r²SCAN run on amorphous In-Ga-Zn oxide (In:Ga:Zn = 1:1:2), O atom (bonded to 1 In, 1 Ga and 2 Zn; 2.92 Å from the defect) at an O vacancy (charge +2; the missing O was bonded to 4 In; nearest metals In at 2.3 Å, In at 2.4 Å, In at 2.4 Å, Zn at 2.8 Å and In at 3.3 Å) (remark: not checked against measurements; a learned potential made the glass; includes a lasting rearrangement of the glass; without the cell's charged background, about 0.2 eV higher per unit of positive charge; with the core hole its sign may differ) finished: initial-state O 1s binding-energy shift (relative to its element's mean in the defect-free film) = 0.16 eV, initial-state O 1s binding-energy shift (relative to the same atom without the defect) = 0.15 eV
r2SCAN+rVV10 on rev-vdW-DF2 geometries run on unfunctionalized RuAl(110), ordered monolayer of the phosphonic acid C18H39O3P (R-PO(OH)2 → RPO3H* + ½ H2, R = octadecyl), 3.99 molecules per nm², 1 per cell (remark: not checked against measurements; r2SCAN+rVV10's magnetism here may be an artefact) finished: reaction energy per molecule (from the uncoated surface and the gas, negative if favourable) = -3.42 eV, work function of the uncoated surface = 4.80 eV
binary-encounter-Bethe (BEB) theory on G0W0 levels//ωB97X-D3(BJ) run on gaseous Rh(PF3), name: (trifluorophosphine)rhodium (remark: not checked against measurements) finished: total electron-impact ionization cross section at 8 eV = 0.0201 Å², total electron-impact ionization cross section at 10 eV = 0.456 Å², total electron-impact ionization cross section at 12 eV = 1.38 Å², total electron-impact ionization cross section at 15 eV = 2.70 Å², total electron-impact ionization cross section at 20 eV = 5.00 Å², total electron-impact ionization cross section at 30 eV = 8.65 Å²
r2SCAN+rVV10 run on amorphous MgSiO3, one He atom, at one cell's bottleneck, in a ring of 2 Mg, 3 Si and 5 O atoms, centred 1.75 Å from the nearest atom of the undisturbed glass, closest contact He to O 2.10 Å, at the transition state (remark: a learned potential made the glass) finished: Bader charge of He = -0.05 e, largest displacement of an atom of the glass = 0.37 Å, strain energy of the glass = 0.26 eV
r2SCAN+rVV10 run on OH-terminated amorphous Al₂O₃ (7.2 OH nm⁻²), band of the bend of OH bonded to Al (mixed with the antisymmetric Al-O stretch of OH bonded to three Al; the lower in wavenumber of 2 such; one mode per cell) at the reacting site before the step O-H* + HfCl4 → O-HfCl3* + HCl, 1.1 nm² cell (remark: such values missed their lab check in r2SCAN+rVV10; one small patch, and a learned potential made the glass; other bonds also changed, which the equation doesn't show; less sure, as it couples to atoms that were held) finished: harmonic wavenumber = 661 cm-1
HSE06 ΔSCF on r2SCAN geometries run on am-Ga₂O₃, O atom (neighbours Ga at 1.80 Å (which has 4 O), Ga at 1.84 Å (4 O), Ga at 2.10 Å (5 O); 2.5 Å from the defect) at an O vacancy (charge 0; the missing O was bonded to 4 Ga; nearest metals Ga at 1.2 Å, Ga at 1.7 Å, Ga at 2.2 Å, Ga at 2.5 Å and Ga at 3.5 Å) (remark: not checked against measurements; a learned potential made the glass) finished: core-level O 1s binding-energy shift (relative to its element's mean in the defect-free film) = -0.10 eV
rev-vdW-DF2 with HSE06 band edges run on cubic AlAs₈Ga₇ in F-43m, no. 216, Pt interstitial, an ordered alloy, with the pure elements as reservoirs (remark: a lower state may be missing; not checked against measurements) finished: formation energy with Fermi level in mid gap = 1.78 eV, most stable charge with Fermi level in mid gap = 0.00 e
HSE06 on r2SCAN geometries run on amorphous In-Ga-Zn oxide (In:Ga:Zn = 2:3:1), O atom (bonded to 3 Ga at 1.84 to 2.32 Å), defect-free, quenched sample 4 (remark: such values missed their lab check; a learned potential made the glass) finished: quadrupole coupling C_Q of ¹⁷O = 5.07 MHz
r²SCAN run on amorphous indium zinc oxide with an atomic In:Zn ratio of 1:1, In atom (bonded to 6 O; 3.71 Å from the defect) at an O vacancy (charge 0; the missing O was bonded to 2 In and 2 Zn; nearest metals In at 1.7 Å, In at 2.0 Å, Zn at 2.1 Å, Zn at 2.5 Å and In at 3.6 Å) (remark: not checked against measurements; a learned potential made the glass; with the core hole its sign may differ) finished: initial-state In 1s binding-energy shift (relative to its element's mean in the defect-free film) = 0.51 eV, initial-state In 1s binding-energy shift (relative to the same atom without the defect) = 0.02 eV
r²SCAN run on Mo in Im-3m, ordered alloy with Pt on 1 of 16 Mo sites, neutral Mo15Pt cell of symmetry Pm-3m, in tension along [100], other stresses relaxed finished: true tensile stress (at 1% tensile strain) = 3.22 GPa, true tensile stress (at 2.5% tensile strain) = 7.65 GPa, true tensile stress (at 5% tensile strain) = 14.1 GPa, true tensile stress (at 7.5% tensile strain) = 18.9 GPa, true tensile stress (at 10% tensile strain) = 22.2 GPa, true tensile stress (at 11.2% tensile strain) = 22.7 GPa
HSE06 run on hexagonal La2O3 in P-3m1, Sr on La's site, net spin 2 μB at charge +1 and 1 μB at charge 0 (remark: the same atoms are lower as another defect; the host also self-traps holes; from an extrapolated curve; such barriers missed their lab check, and real ones can be far lower) finished: classical capture barrier from the configuration-coordinate curves (hole capture at charge 0) = 0.09 eV, Marcus capture barrier (hole capture at charge 0) = 0.10 eV
r2SCAN on HSE06 geometries run on monoclinic O₂Zr in P2₁/c, no. 14, complex of O-site C and Zr-site Ti, charge -1, spin 1/2, on the O site with 4 Zr at a mean 2.21 Å, about C1 symmetry, nucleus: O with 3 Zr at 2.05 to 2.17 Å, 2.98 Å from the atom with the most spin (remark: this charge is never the stable one) finished: quadrupole coupling eQVzz/h of ¹⁷O = -0.56 MHz, net spin on the atom (in its Voronoi cell) = 0.024 electrons
r2SCAN+rVV10 run on (110) face of InP with no preadsorbed species, etch step *PH + HF(g) → F (on 1 In) + *PH-H (HF splitting its H-F bond; once the site has reacted with 1 HF), 1.47 nm² cell (remark: its k-points omit Γ, so the gap may be too wide) finished: highest occupied level of the slab (before the step, relative to vacuum) = -5.92 eV, lowest unoccupied level of the slab (before the step, relative to vacuum) = -4.02 eV
HSE06 on r2SCAN+rVV10 geometries run on zinc blende Zn0.67Mg0.33O with Sc on 8.33% of the cation sites and compensating vacancies on 4.17% of the cation sites, stress-free, one quasi-random Zn26Mg16Sc4O48 cell (remark: this method missed its lab check) finished: calculated band gap (counting any defect levels) = 3.06 eV
RPBE//rev-vdW-DF2 run on Hf/N-terminated HfN(100) with adsorbed CH₂CHCHCH (remark: the same calculation in rev-vdW-DF2 missed its lab check) finished: formation energy (against CH4(g) and H2(g)) = 4.82 eV
ωB97M-V/C-PCM//B3LYP-D4 run on aqueous-phase rupture of the Ge–O linkage in Ge(OH)₃-OSiH₃, a cluster mimicking the oxide on SiGe, by the OH⁻ anion, 1 further explicit water, etchant at 1 mol/L, associative path (remark: this method missed its lab check; with so few waters the separated reactants lie too high, so the etchant seems too reactive) finished: Gibbs energy of the reactant complex relative to the separated reactants (25 °C) = -40.6 kJ/mol, Gibbs energy of the first transition state relative to the separated reactants (Ge-O forms and 2 H transfers, 25 °C) = -18.2 kJ/mol, Gibbs energy of the intermediate relative to the separated reactants (adduct, 25 °C) = -70.6 kJ/mol, Gibbs energy of the second transition state relative to the separated reactants (Ge-O breaks, 25 °C) = -46.0 kJ/mol, Gibbs energy of the product complex relative to the separated reactants (25 °C) = -50.9 kJ/mol
rev-vdW-DF2 on r2SCAN+rVV10 geometries run on ZnSnO₃ in non-crystalline form, reaction Sn-O + NH3 → Sn-NH2 + H-O of one molecule with one Sn-O bond, at one 2.06 Å bond picked as typical, with the attacked Sn bonded to 6 O, and the leaving O to 2 Zn and 2 Sn at angles of 91°, 98° and 104° to the bond (remark: barely checked against measurements; a learned potential made the glass; other bonds change too; probably about 0.2 eV too low, to judge by coupled cluster on molecules; the search is unsure in glasses with a metal; includes the molecule's move from another atom, where it may react more easily; the attacked bond doesn't fully break) finished: activation barrier (from the molecule's lowest state beside the bond) = 0.63 eV
PBEsol on HSE06 geometries run on wurtzite AlN in P63mc, Ga on Al's site next to Ge on Al's site, charge 0, spin 1/2, about Cs symmetry, nucleus: Ga with 4 N at 1.93 to 1.98 Å, part of the defect, 3.21 Å from the atom with the most spin (remark: this charge is never the stable one) finished: quadrupole coupling eQVzz/h of ⁶⁹Ga = 9.66 MHz, net spin on the atom (in its Voronoi cell) = 0.002 electrons
PBEsol on rescaled r2SCAN geometries run on cubic NiSi₂ in Fm-3m, no. 225, free-standing 1.24 nm thick (111) film, 12 atomic layers, both faces Si-terminated and cut 0.78 Å above the next Ni layer, with 8 N atoms/nm² adsorbed in an ordered layer on the top face, 300 K, current along [1-21] (remark: not checked against measurements) finished: ballistic conductance per width = 7.13 G₀/nm, ballistic conductance per cross-sectional area = 0.443 ×10¹⁵ S/m², ratio to the bulk's ballistic conductance per area = 0.729, ratio to the bulk's conductivity (at the same constant relaxation time) = 0.551, ratio to the clean film's ballistic conductance (along the same crystal direction) = 0.802
r2SCAN+rVV10 run on polar orthorhombic (Pca21) Hf0.5Zr0.5O2 with Y on 3.12% of the cation sites and P on 3.12% of the cation sites, stress-free, one quasi-random Hf15Zr15YPO64 cell finished: effective coordination number of P = 4.0, mean bond length of P = 1.567 Å, effective coordination number of O = 3.2, mean bond length of O = 2.097 Å
rev-vdW-DF2 run on CO release from adsorbed Ir(acac)(CO)₂, leaving Ir(acac)(CO)* and CO*, over Ir(111) at a precoverage of 5.0 C₂H₅ per nm², 1.61 nm² cell, acac: acetylacetonate (remark: this method missed its lab check on clean surfaces' barriers) finished: activation barrier from the adsorbed reactant = 0.22 eV, energy of the transition state relative to the gas-phase reactant = -1.19 eV, energy of the transition state less that on the clean surface, both relative to the gas = 1.38 eV
r²SCAN run on GaSb (F-43m) with Be on 3.12% of the Ga sites (5.5×10²⁰ cm⁻³), periodic array of neutral dopants, at the undoped r2SCAN+rVV10 lattice, no spin-orbit coupling (remark: not checked against measurements) finished: Fermi level below the valence band edge (undoped host with as many holes in rigid bands) = 0.254 eV, density of states at the Fermi level (undoped host with as many holes in rigid bands) = 3.4e+21 per eV per cm³
RPBE//rev-vdW-DF2 run on AlI₃* → AlI₂* + I*, Al/Cu-terminated η2-CuAl(001), axes b < c < a finished: activation barrier from the adsorbed reactant = 0.36 eV, energy of the transition state relative to the gas-phase reactant = -1.09 eV
r²SCAN run on amorphous In-Ga oxide (In:Ga = 1:2), O atom (bonded to 2 In and 1 Ga; 2.91 Å from the defect) at interstitial H (charge -1; as a hydroxyl; nearest metals Ga at 2.5 Å, Ga at 2.6 Å, In at 2.7 Å, In at 3.2 Å and Ga at 3.2 Å) (remark: such values missed their lab check; a learned potential made the glass; metals trap two of the electrons, and in HSE06 such forms are almost never as stable as charge +1) finished: quadrupole coupling C_Q of ¹⁷O = 5.94 MHz, field-gradient asymmetry η = 0.12
r2SCAN+rVV10 run on clean rhodium (111) surface, reaction OMe* → H2C=O* + H* (ligand's decomposition on a metal; following MeOH → OMe* + H), 0.99 nm² cell (remark: not checked against measurements; r2SCAN+rVV10's magnetism here may be an artefact) finished: reaction energy = -0.15 eV
ωB97M-V/SMD//B3LYP-D4 run on SiO₂ model cluster SiF₃-OSiH₃ at the second intermediate of its silicon–oxygen bond cleavage by H₃PO₄ in aqueous medium, 2 further explicit waters, etchant at 1 mol/L, associative path; at this point: adduct finished: Si-O Wiberg bond order (bond to the leaving group) = 0.55, intrinsic atomic orbital charge on the central Si = 1.95 e, intrinsic atomic orbital charge on the leaving O = -1.00 e
HSE06 on r2SCAN geometries run on non-crystalline In–Ga–Zn oxide with [In]:[Ga]:[Zn] = 2:1:3, Zn atom (with a share of the trapped electrons; neighbours O at 1.92, 2.03 and 2.11 Å; nearest metal In at 2.49 Å; 4.28 Å from the defect) at interstitial H (charge -1; as a hydroxyl; nearest metals In at 2.3 Å, In at 2.5 Å, Zn at 2.5 Å, Zn at 2.6 Å and Zn at 2.7 Å) (remark: such values missed their lab check; a learned potential made the glass; metals trap two of the electrons, and in HSE06 such forms are almost never as stable as charge +1) finished: quadrupole coupling C_Q of ⁶⁷Zn = -27.1 MHz, field-gradient asymmetry η = 0.43
PBE0-D3(BJ)//ωB97X-D3(BJ) run on the product complex of the gas-phase ligand exchange TaCl5 + In(CH3)3 → Ta(CH3)Cl4 + In(CH3)2Cl, singlet (remark: not checked against measurements) finished: enthalpy at 298 K relative to the separated reactants = -111.3 kJ/mol
B3LYP-D4/C-PCM run on aqueous AlF₂(H₂O)-NHAl(OH)₂(H₂O) + HF + H₃O⁺ reaction (Al–N cleavage, AlN cluster model), 3 further explicit waters, etchant at 1 mol/L, its parts already together, a path on which the metal first binds the new group (remark: this method missed its lab check; the metal has fewer neighbors than in many solids, so may react far more easily than its film; the metal may hold too few waters; ωB97M-V's barriers on metals are below measured ones; forms with a further bridge, which can be much lower, were left out) finished: Gibbs energy rise at 25 °C (between the two points that set ωB97M-V's barrier) = 47.3 kJ/mol
r2SCAN+rVV10 run on amorphous HfSiO4, reaction Hf-O + CH3OH → Hf-OCH3 + H-O of one molecule with one Hf-O bond, at one 2.19 Å bond picked as typical, with the attacked Hf bonded to 7 O, and the leaving O to 1 Si and 2 Hf at angles of 87° and 136° to the bond (remark: a learned potential made the glass; other bonds change too; the attacked bond doesn't fully break) finished: zero-point correction to the transition-state energy (relative to the free gas and the empty glass) = -0.01 eV, zero-point correction to the reaction energy (from the free gas and the empty glass) = 0.09 eV
r2SCAN+rVV10 run on amorphous Si3N4 with 4.3 NH2 and 4.3 NH per nm², etch step (*N)2(*NH)Si(NH2) + HF(g) + H2O(g) → (*N)(*NH)SiF(NH2) + *NH + H2O(g) (HF breaking the Si-N back bond (to *N), with H2O as the proton's relay), at the Si that starts bonded to N at 1.71, N at 1.71, N at 1.81 and N at 1.85 Å, whose 1.81 Å bond breaks, 1.16 nm² cell (remark: its edge-sharing tetrahedra may be unusually reactive; one patch of a glass that a learned potential made; one site of one small amorphous model; the surface is metastable, as it has a lower form) finished: zero-point correction to the reaction energy (from the separated reactants to the separated products) = 0.17 eV
rev-vdW-DF2 run on adsorbed Cl atom on the Si-terminated NbSi₂(10-12) surface precovered with 11.7 F atoms/nm², 1.53 nm² cell (remark: the surface itself rearranges; the layer rearranges into a lower form than its reference; the layer has a lower arrangement that the search missed; may include a further rebuilding of the surface) finished: shortest bond from adsorbate Cl to surface Si = 2.15 Å, shortest bond from adsorbate Cl to surface Nb = 2.68 Å